Simulation summary

In2AlPAs2 (space group P3m1), Pb substituting for In (next to 1 As and 3 P), 1 in 8
functional: PBEsol+D3(BJ)
remark: doubtful: the moment doesn't fit the electron count, so bands are partly filled on this k-mesh
total magnetic moment per cell: 0.545 Bohr magnetons
largest local magnetic moment (spin contribution): 0.056 Bohr magnetons

trigonal Al₆As₂PSb₃ (space group P31m), neutral P on the Al site (next to 1 As and 3 Sb), 36-atom cell
functional: LAK
remark: doubtful
total magnetic moment per cell: 0.000 Bohr magnetons

In2Ga3AlN6 (space group P3m1), neutral In vacancy (site 1 of 2), 36-atom cell
functional: B3LYP
total magnetic moment per cell: 3 Bohr magnetons
largest local magnetic moment (spin contribution): 0.534 Bohr magnetons

monoclinic Cd₃HgSTe₃ (space group Pm), substitutional Sb impurity at the Te site (site 2 of 3), 1 in 12
functional: PBEsol0
total magnetic moment per cell: 1 Bohr magnetons
largest local magnetic moment (spin contribution): 0.172 Bohr magnetons

4H-ZnS (space group P6₃mc), neutral Zn-site vacancy (site 2 of 2), 32-atom cell
functional: PW91
remark: doubtful: the moment doesn't fit the electron count, so bands are partly filled on this k-mesh
total magnetic moment per cell: 0.638 Bohr magnetons
largest local magnetic moment (spin contribution): 0.067 Bohr magnetons

monoclinic Li₄SbVO₆ (space group C2), neutral native O interstitial, 36-atom cell
functional: GGA-PBE
total magnetic moment per cell: 6 Bohr magnetons
largest local magnetic moment (spin contribution): 1.797 Bohr magnetons

rhombohedral Sn₂SeO₃ (space group R-3m), substitutional P impurity at the Se site, 1 in 4
functional: GGA-PBEsol
total magnetic moment per cell: 0.997 Bohr magnetons
largest local magnetic moment (spin contribution): 0.290 Bohr magnetons

monoclinic GaAl₄P₅ (space group Cm), neutral Al-site vacancy (site 3 of 4), 30-atom cell
functional: LDA
remark: doubtful: the moment doesn't fit the electron count, so bands are partly filled on this k-mesh
total magnetic moment per cell: 1.34 Bohr magnetons
largest local magnetic moment (spin contribution): 0.160 Bohr magnetons

rhombohedral TeSO₆ (space group R-3), neutral S-site vacancy, 32-atom cell
functional: GGA-PBEsol
total magnetic moment per cell: 6.004 Bohr magnetons
largest local magnetic moment (spin contribution): 0.669 Bohr magnetons

monoclinic CdZn₆O₇ (space group C2/m), substitutional N impurity at the O site (site 1 of 4), 14.3% N
functional: GGA-PBE
remark: doubtful
total magnetic moment per cell: 0.427 Bohr magnetons
largest local magnetic moment (spin contribution): 0.212 Bohr magnetons

tetragonal Cd₂SSe (space group P-4m2), neutral Cd-site vacancy, 32-atom cell
functional: optB86b-vdW
remark: doubtful: the moment doesn't fit the electron count, so bands are partly filled on this k-mesh
total magnetic moment per cell: 0.878 Bohr magnetons
largest local magnetic moment (spin contribution): 0.130 Bohr magnetons

Ba2PbSnO6 (space group C2/m), neutral Ba vacancy, 30-atom cell
functional: r²SCAN
total magnetic moment per cell: 2 Bohr magnetons
largest local magnetic moment (spin contribution): 0.168 Bohr magnetons

rhombohedral Ga₃NO₃ (space group R-3m), neutral Ga-site vacancy (next to 6 O), 28-atom cell
functional: RPBE
remark: doubtful
total magnetic moment per cell: 0.250 Bohr magnetons
largest local magnetic moment (spin contribution): 0.094 Bohr magnetons

CaCd5O6 (space group C2/m), N substituting for O (next to 2 Ca and 4 Cd), 1 in 12
functional: GGA-PBE
total magnetic moment per cell: 1.023 Bohr magnetons
largest local magnetic moment (spin contribution): 0.380 Bohr magnetons

B1 RbCl, neutral Cl-site vacancy, 32-atom cell
functional: GGA-PBEsol
remark: doubtful
total magnetic moment per cell: 1.003 Bohr magnetons

AlScInN3 (space group P3m1), neutral N vacancy (next to 3 In and 3 Sc), 24-atom cell
functional: AM05
remark: doubtful: the moment doesn't fit the electron count, so bands are partly filled on this k-mesh
total magnetic moment per cell: 0.805 Bohr magnetons
largest local magnetic moment (spin contribution): 0.141 Bohr magnetons

orthorhombic Ga₂AlAs₂Sb (space group Imm2), neutral Ga-site vacancy (next to 4 As), 30-atom cell
functional: PBEsol+D3(BJ)
remark: doubtful
total magnetic moment per cell: 0.000 Bohr magnetons
largest local magnetic moment (spin contribution): 0.000 Bohr magnetons

monoclinic Pb₅Se₃Te₂ (space group C2/m), neutral Pb on the Te site, 30-atom cell
functional: GGA-PBEsol
remark: doubtful: the moment doesn't fit the electron count, so bands are partly filled on this k-mesh
total magnetic moment per cell: 0.624 Bohr magnetons
largest local magnetic moment (spin contribution): 0.088 Bohr magnetons

trigonal Ga₃Al₃P₂As₄ (space group P3m1), substitutional Ti impurity at the Ga site (site 3 of 3), 1 in 9
functional: WC
remark: doubtful
total magnetic moment per cell: 1 Bohr magnetons

trigonal Mg₈S₇Se (space group P3m1), neutral Mg-site vacancy (site 8 of 8), 48-atom cell
functional: GGA-PBEsol
total magnetic moment per cell: 1.936 Bohr magnetons
largest local magnetic moment (spin contribution): 0.274 Bohr magnetons

rhombohedral TaNb₂N₃ (space group R32), neutral Ta-site vacancy, under -1% of biaxial strain in the (0001) plane, 24-atom cell
functional: GGA-PBEsol
remark: doubtful: the moment doesn't fit the electron count, so bands are partly filled on this k-mesh
total magnetic moment per cell: 0.780 Bohr magnetons
largest local magnetic moment (spin contribution): 0.072 Bohr magnetons

hexagonal YN (space group P6₃/mmc), substitutional O impurity at the N site, 1 in 24
functional: AM05
remark: doubtful
total magnetic moment per cell: 0.274 Bohr magnetons
largest local magnetic moment (spin contribution): 0.010 Bohr magnetons

rhombohedral Zn₂HfGeO₆ (space group R3), substitutional Nb impurity at the Ge site, 1 in 4
functional: rSCAN
total magnetic moment per cell: 0.926 Bohr magnetons
largest local magnetic moment (spin contribution): 0.760 Bohr magnetons

Ti2NbMoN4 (space group P3m1), neutral N vacancy (next to 3 Nb and 3 Ti), 32-atom cell
functional: GGA-PBEsol
remark: doubtful
total magnetic moment per cell: 2.262 Bohr magnetons

orthorhombic Li₂TaNbO₆ (space group Amm2), neutral Li-site vacancy, 30-atom cell
functional: r²SCAN
total magnetic moment per cell: 1 Bohr magnetons
largest local magnetic moment (spin contribution): 0.208 Bohr magnetons

monoclinic LaYO₃ (space group P2/m), neutral native Y interstitial, 30-atom cell
functional: GGA-PBE
remark: doubtful: the moment doesn't fit the electron count, so bands are partly filled on this k-mesh
total magnetic moment per cell: 1.11 Bohr magnetons
largest local magnetic moment (spin contribution): 0.287 Bohr magnetons

monoclinic SnSi₅N₈ (space group Pm), substitutional O impurity at the N site (site 4 of 8), 6.25% O
functional: mBJ
total magnetic moment per cell: 1 Bohr magnetons
largest local magnetic moment (spin contribution): 0.344 Bohr magnetons

tetragonal Ba₂SrTi₃O₉ (space group P4mm), neutral Ba-site vacancy (site 2 of 2), 30-atom cell
functional: r²SCAN
total magnetic moment per cell: 1.931 Bohr magnetons
largest local magnetic moment (spin contribution): 0.157 Bohr magnetons

BaCaTi2O6 (space group P4mm), neutral O vacancy (site 3 of 4), 30-atom cell
functional: r2SCAN+rVV10
remark: doubtful
total magnetic moment per cell: 0.125 Bohr magnetons
largest local magnetic moment (spin contribution): 0.088 Bohr magnetons

GaTe, substitutional Sb impurity at the Te site in a sheet, 1 in 18
functional: r²SCAN
remark: doubtful
total magnetic moment per cell: 1 Bohr magnetons

triclinic LaB₂O₄Cl (space group P-1), substitutional N impurity at the O site (site 3 of 4), 1 in 16
functional: MS2
total magnetic moment per cell: 1 Bohr magnetons
largest local magnetic moment (spin contribution): 0.569 Bohr magnetons

MnInAlO4 (space group Imma), neutral O vacancy (next to 2 Al, 1 In and 1 Mn), 28-atom cell
functional: GGA-PBE
remark: not the ground state
total magnetic moment per cell: 20 Bohr magnetons
largest local magnetic moment (spin contribution): 4.578 Bohr magnetons